Task: estimate the ωB97M-V//r²SCAN+rVV10 with a CCSD(T) cluster correction result for the etch step (*O)3Si(OH) + HF(g) + NH3(g) → (*O)2SiF(OH) + *OH + NH3(g) (HF breaking the Si-O back bond, with NH3 as the proton's relay) on amorphous SiO2 with 4.1 OH per nm² (at a site where one Si atom starts bonded to O at 1.59, O at 1.61, O at 1.64, O at 1.65 Å, 1.45 nm² cell) (remark: not checked against measurements; a proton is already shared or passed in the adsorbed state; one patch of a glass that a learned potential made; one site of one small amorphous model; the surface is metastable, as it has a lower form).
Answer: co-adsorption energy of both molecules before reaction (negative if bound) -1.55 eV